Calculated properties

Compound; System; Theory; Remark; Change in ionisation energy from the bare film (from the bulk band edge, mean of both faces) [eV]
slab model of the monoclinic HfO₂ (1̄01) surface (P21/c, free-standing, 8 cation layers); with 1 H2O taken up on each face per 35 Å² cell; one-shot HSE06 on r2SCAN+rVV10 orbitals and geometries; "not checked against measurements; sensitive to the arrangement of H"; -0.06
substrate-free Hf₀.₅Zr₀.₅O₂ film with a thickness of 8 cation layers, cut parallel to the (100) plane of the polar Pca21 crystal; polar axis c, Hf and Zr in alternate planes, with 2 H2O taken up on each face per 26 Å² cell; one-shot HSE06 on r2SCAN+rVV10 orbitals and geometries; "not checked against measurements; sensitive to the arrangement of H"; -1.65
substrate-free ZrO₂ film with a thickness of 8 cation layers, cut parallel to the (101) plane of the polar Pca21 crystal; polar axis c, with 3 H2O taken up on each face per 37 Å² cell; one-shot HSE06 on r2SCAN+rVV10 orbitals and geometries; "not checked against measurements; it may have no barrier to the lower form; sensitive to the arrangement of H; only metastable"; -0.41
substrate-free brookite-type TiO₂ film ((001) orientation, 6 cation layers); indexed on a 9.2 × 5.4 × 5.1 Å cell, with 2 HF taken up on each face per 50 Å² cell; one-shot HSE06 on r2SCAN+rVV10 orbitals and geometries; "not checked against measurements; sensitive to the arrangement of H"; 0.53